At the DFT-r2SCAN level, Rb2ScTe3O12 (R-3m) shows a net magnetic moment μ of 0.06 μB per atom. According to DFT-r2SCAN, trigonal Ca₃Cu₂P₄V₂ (P3̄m1) has a net magnetic moment μ of 0.00 μB per atom. At the DFT-r2SCAN level, tetragonal SnTaTi (I4/mmm) shows a net magnetic moment μ of 0.00 μB per atom. At the DFT-r2SCAN level, La2MgCoSn (P4/mmm) shows a net magnetic moment μ of 0.00 μB per atom. According to r2SCAN+U, CsPuI6 (P-1) has a net magnetic moment μ of 0.00 μB per atom. At the DFT-r2SCAN level, orthorhombic Fe₃La₂Si₅ (Ibam) shows a net magnetic moment μ of 0.00 μB per atom. According to r2SCAN+rVV10, orthorhombic K₄P₂S₉V (Pna2₁) has a net magnetic moment μ of 0.06 μB per atom. At the DFT-r2SCAN level, monoclinic Ga₂Mn₄Zn₅ (P2/m) shows a net magnetic moment μ of 0.00 μB per atom. At the r2SCAN+rVV10 level, rhombohedral AcCe₃K₄Se₈ (R3̄m) shows a net magnetic moment μ of 0.06 μB per atom. According to DFT-r2SCAN, tetragonal Hf₂ScSi₂ (P4/mbm) has a net magnetic moment μ of 0.14 μB per atom. According to DFT-r2SCAN, orthorhombic Co₅Sc₆ (Immm) has a net magnetic moment μ of 0.00 μB per atom. At the DFT-r2SCAN level, tetragonal AgIr₄Y₅ (P4/mmm) shows a net magnetic moment μ of 0.00 μB per atom. According to r2SCAN+U, Ag6NiF8 (R-3) has a net magnetic moment μ of 0.13 μB per atom. At the r2SCAN+U level, triclinic BaCuO₇P₂ (P1̄) shows a net magnetic moment μ of 0.00 μB per atom. At the DFT-r2SCAN level, tetragonal Ag₂Au₉Mn (P4/mmm) shows a net magnetic moment μ of 0.00 μB per atom. At the DFT-r2SCAN level, monoclinic Ce₂Li₃NpS₆ (C2/m) shows a net magnetic moment μ of 0.00 μB per atom.